First-principles data

According to r2SCAN, MoMn₄Ir (No. 216) has a compression modulus of 175 GPa.
At the r2SCAN level, ZrFe₃Ge₂ (No. 194) shows an average net Bader charge per Zr atom of 1.54 e, an average net Bader charge per Fe atom of 0.05 e and an average net Bader charge per Ge atom of -0.85 e.
At the r2SCAN+rVV10 level, CoIn₂Te₄ (No. 121) shows a volume per atom of 33.1 Å^3/atom.
According to r2SCAN+rVV10, Rb₄InI₅ (No. 79) has an E_hull of 18 meV per atom, an E_coh per atom of 2.78 eV per atom, a mass per unit volume of 3.84 g/cc and a ΔHf (incl. SOC) of -1.440 eV per atom.
At the r2SCAN + spin-orbit coupling level, C₁₅H₁₂N₄O₂ (No. 2) shows a magnitude of the valence-band spin splitting of 0.00 meV, an α (VB spin splitting) of 0.00 eV Å, a conduction-electron spin splitting of 0.00 meV and a spin-splitting parameter α of the conduction band of 0.00 eV Å.
At the r2SCAN level, VMn₄Ru (No. 5) shows a mass per unit volume of 7.54 g/cc.
According to r2SCAN+rVV10, AgAuCl₆ (No. 12) has an E_f of -0.43 eV per atom.
According to r2SCAN, Ba2Pt3AuSn4 (P-4m2) has a Re εr at 633 nm wavelength of -11 and an imaginary relative permittivity (2nk) at 633 nm of 16.
According to r2SCAN, K3Sb4O10(BO3) (P-1) has a boron electric field gradient (Vzz) of 2.54 ×10²¹ V/m², an asymmetry parameter of the electric field gradient at B of 0.02, a B NQCC (absolute value) of 2.50 MHz and a highest ν_NQR(B) of 1.25 MHz.
At the r2SCAN shifted to the HSE06 gap level, LiAsTeO₆ (No. 163) shows an ordinary index no at 589 nm (E ⊥ c) of 1.90 and a real part of the refractive index for E ∥ c at 589 nm of 1.80.
At the HSE06 level, C₈H₉NO₆ (No. 7) shows a theoretical minimum direct band gap of 5.21 eV and a theoretical electronic band gap Eg with SOC included of 5.10 eV.
At the r2SCAN+rVV10 level, C₁₄H₁₄Cl₂N₂O₄Pt (No. 15) shows a cohesive energy including spin-orbit coupling of 4.89 eV per atom.
At the r2SCAN+rVV10 level, C₁₆H₁₂Cl₂CoN₈ (No. 2) shows a 300 K effective density of valence-band states NV of 2.6e+20 per cm³, a ΔE to next VB (same spin) of 0.08 eV and a ΔE to VB top of opposite spin of 0.47 eV.
At the r2SCAN level, AgSn (No. 63) shows an imaginary part of the interband dielectric function at 0.5 eV of 54, an imaginary part of the interband dielectric function at 0.75 eV of 54, an imaginary part of the interband dielectric function at 1 eV of 58, an imaginary part of the interband dielectric function at 1.25 eV of 43, an imaginary part of the interband dielectric function at 1.5 eV of 32 and an imaginary part of the interband dielectric function at 2 eV of 20.
According to r2SCAN, V₄NiGaC₂ (No. 187) has a μ0M of 0.032 T and a Fermi-level spin polarization of -7 %.
At the r2SCAN level, MoCrCo (No. 74) shows a lightness (L*) of 83, an a* of 1, a color parameter b* of 2 and a chroma C* of 2.